Calculated properties

At the PBEsol+SOC level, Mo3S3SeTe2 [Cm] shows an orientationally averaged effective hole mass (harmonic average) of 1.032 m_0.

According to PBEsol, AlTiW2 [P42/mmc] has a volume per atom of 15 Å^3/atom.

At the PET-MAD-S 1.6 (machine-learned potential) level, Ge3P4RuSn [P1] shows a compression modulus of 97 GPa.

According to HSE03, In2Al2N3P [Cm] (+1.5% uniaxial strain along [001], other dimensions held) has a computed energy band gap of 0.3 eV.